crystal	symmetry	case	method	remark	largest lasting moment of a d shell in the paramagnet [μB]	largest instantaneous moment of a d shell [μB]
Y3Pt2AuZn3	P31m	Ni substituting for Pt, 1 in 6	PBEsol+DMFT	-	0.043	0.974
Fe2Ir2O7	Fd-3m	-	PBEsol+DMFT	not the ground state	4.756	4.783